At the r2SCAN meta-GGA level, the recoil ejection of Ge from the surface of clean (100) surface of germanium with buckled dimers in a p(2×2) arrangement (kick along the outward normal to the Ge atom, which has 3 Ge-Ge bonds to the surface and is outermost, 1.28 nm² cell at 0 K) (remark: this method missed its lab check on differences between elements' cohesive energies) shows an energy to remove a neutral Ge atom to infinity without relaxation of 5.15 eV. At the TASK level, V_O + N near the interface of a-SiO₂ on a-InGaZnO₄ (2.2 Å into the amorphous InGaZnO4 from interface 1) (remark: one site in one model; shallow levels aren't counted; a nearby site is lower; a lower state of another sort isn't counted; includes a wider rearrangement of the stack) shows a stable charge state at the VBM of amorphous InGaZnO₄ of 4 e and a q at EF = E_CBM of amorphous InGaZnO₄ of -1 e.